Computed values

WMo₃S₈ (space group Imm2), +1.5% uniaxial strain along [100], other dimensions held by r2SCAN (remark: doubtful) -> mean electron mass 0.61 electron masses
cobalt triphosphide skutterudite, -0.75% biaxial strain in the (111) plane by PET-MAD-S 1.6 (machine-learned potential) -> energy relative to the unstrained cell 1.539 meV/atom, mean in-plane stress, positive in tension -2.260 GPa